crystal, space group, case, method, remark, result
ordered Sc0.6Al0.4N, C2/m, -, PBE, -, calculated widest gap near the Fermi level 0.445 eV; calculated gap between filled and empty levels 0.445 eV
NbSeTe, Cm, "neutral Va_{Te} (site 1 of 3), supercell of 27 atoms", PBE+D3(BJ), -, density of states within about 0.4 eV of the Fermi level 0.474 states/eV per atom
TiMoTe2Se2, -, sheet, PBE, -, ionization energy 5.1 eV
Ba2Fe4S3Se3, Amm2, "Br_{Se} (4-fold site), 1/6 substitution", PBEsol, -, lattice constant a 5.255 Å; lattice constant c 11.46 Å; mean distance from the doped site to its 4 nearest neighbours 2.504 Å
HfSSe, P3m1, "ultrathin sheet, 5-layer stack", PET-OMat-S+D3(BJ) (machine-learned potential), -, cleavage energy 0.4 J/m2
tungsten molybdenum nitride WMoN, I41md, "(110) slab, film 6.0 angstroms in thickness", r2SCAN, -, density of states within about 0.2 eV of the Fermi level 0.740 states/eV per atom
2H-silver aluminate(11-20) surface, -, film 7.2 angstroms in thickness, PBEsol, -, electron affinity 3.7 eV
Al4N3P, Pm, "O substituting for N (site 1 of 3), under +1.5% of biaxial strain in the (001) plane (on the ordered crystal's own axes), 1 in 12", PBE+D3(BJ), -, calculated widest gap near the Fermi level 0.231 eV; calculated gap between filled and empty levels 0.000 eV
Ti4Ni4SiGe3, P-43m, -, PBEsol, -, shear modulus (Hill average) 93.09 GPa; Young's modulus (Hill average) 234.6 GPa; highest zone-centre vibration of the computed cell 363.6 cm⁻¹; energy of mixing from TiNiSi and TiNiGe in the F-43m structure -0.213 meV/atom; Poisson's ratio (Hill average) 0.260; longitudinal speed of sound in a polycrystal 6.669 km/s
Hf2SnS6, C2/m, -, rev-vdW-DF2, -, volume 23 Å³/atom
zinc-blende tantalum carbide(110) surface, -, film 8.5 angstroms in thickness, PBE, -, density of states within about 0.2 eV of the Fermi level 0.332 states/eV per atom
La3TiAl2O9, P-3m1, -, PBEsol, -, net magnetic moment 0.1 μB/atom
MnNbO4, I-4m2, -, PET-OMat-S (machine-learned potential), doubtful: it relaxed to a cell whose proportions differ from the given one's by over 8%, bulk modulus 153 GPa
calcium diantimonide, -, "(010) surface slab, ca. 9 Å thick, outermost calcium exchanged for lanthanum", HSE06+D3(BJ), -, calculated band gap 0.0 eV
C40 niobium disilicide, P6222, "Ta_{Nb}, 11.1% Ta-doped", r2SCAN, -, lattice constant a 4.791 Å; lattice constant c 6.576 Å; mean distance from the doped site to its 10 nearest neighbours 2.706 Å; change in volume per atom -0.090 %
MoPb2 intermetallic, P3212, "P_{Pb}, 1/18 substitution", PBE, -, calculated gap between filled and empty levels 0.000 eV
thorium rhodium silicide ThRh2Si2, I4/mmm, "Bi_{Si}, 1/10 substitution", r2SCAN+rVV10, -, substitution energy 2.5 eV
Sc3AlIn2N6, C2/m, -, mBJ, -, calculated band gap 2.2 eV
ordered InTe0.5Se0.5, R3m, "ultrathin sheet, 2-layer stack", LDA, -, mean electron effective mass 0.13 m_e
Al8Co4NiPt2Ti, Imm2, -, WC, doubtful: it includes the strain energy of another functional's geometry, formation energy -0.6 eV/atom
VO2(B), C2/m, "(100) surface, 11.5 Å film", PBE, -, density of states within about 0.4 eV of the Fermi level 0.414 states/eV per atom; spin polarisation near the Fermi level 80.84 %; largest spin moment on one atom 1.062 μB
hafnium tin oxide HfSnO4, P21/m, -, RPBE, -, calculated smallest direct gap 2.823 eV
AuCuSn8 intermetallic, C222, "(100) slab, film 12.9 angstroms in thickness", PBEsol, -, surface energy 0.7 J/m2
CsF12KRb2Zr2, P3m1, -, vdW-DF, -, volume 19 Å³/atom
α-tin selenide, Pnma, "ultrathin sheet, 3-layer stack", r2SCAN+rVV10, -, cleavage energy 0.5 J/m2
ordered W0.25Mo0.75S2, Pmm2, "neutral Va_{S} (site 2 of 4), 24-atom simulation cell, with respect to the elemental phases", PBE+D3(BJ), -, formation energy 3.3 eV
silicon ditelluride, -, "neutral Va_{Si} in a sheet, 36-atom cell, Te-rich growth conditions", PET-MAD-S 1.6 (machine-learned potential), -, formation energy 2.1 eV
magnesium metavanadate, C2/m, "neutral Va_{V}, supercell of 27 atoms", r2SCAN, -, net spin moment of the cell 0.998 μB; largest spin moment on one atom 0.827 μB
gallium aluminum indium oxide Ga2AlInO6, R3, -, revPBE, -, calculated band gap 2.8 eV
beta-brass (CuZn), -, "Fe_{Cu}, 12.5% Fe-doped", PBEsol, -, lattice constant a 2.900 Å; mean distance from the doped site to its 8 nearest neighbours 2.502 Å; change in volume per atom -0.619 %
Mg2STe, Cm, "Bi substituting for Te (site 1 of 2), 12.5% Bi", PBE, doubtful, net spin moment of the cell 0.334 μB; largest spin moment on one atom 0.101 μB
tin antimonide Sn5Sb, Cm, -, PBE, -, volume 29 Å³/atom